Simulation summary

[r2SCAN + spin-orbit coupling] Na₄CuAuAs₂ in C2/m: r2SCAN gap with SOC = 0.60 eV
[DFT (r2SCAN)] Ca₃AlO in Pm3̄m: spontaneous magnetization = 0.054 T, spin polarisation at the Fermi level = 1 %